DFT results

bare hexagonal La2O3(0001), ligand transfer O* + SOCl2 → O-SOCl* + Cl*, which hands Cl to a top La atom (originally bonded to 6 O), 1.20 nm² cell by r2SCAN+rVV10 => bond distance of the new Cl–La bond in the final state 2.90 Å, bond distance of the new S–O bond in the final state 1.55 Å